Computed values

With ωB97M-V//r2SCAN+rVV10, we obtain for the reaction O-H* + HfCp(NMe2)3 → O-Hf(C5H5)(NMe2)2* + HNMe2 (HfCp(NMe2)3 = (cyclopentadienyl)tris(dimethylamido)hafnium) at a full inhibitor layer of trimethoxy(phenyl)silane (bound by SiPh(OMe)3 + H* → SiC8H11O2* + CH4O; 2.5 per nm²), less one molecule per cell, on a-HfO2 with a surface OH coverage of 6.7 per nm² (1.19 nm² cell) (remark: not checked against measurements; a surface atom is drawn up, over an unknown barrier; an unconfirmed saddle; one patch of a glass that a learned potential made; the reference layer relaxed to a lower form; the top may be a constrained point on the way into the layer) a transition-state energy (relative to the separated reactants) of 0.15 eV, an activation barrier (from the adsorbed state) of 1.41 eV and a shift of the transition-state energy by the inhibitor (inhibited less uninhibited surface, each at its best site) of 1.96 eV.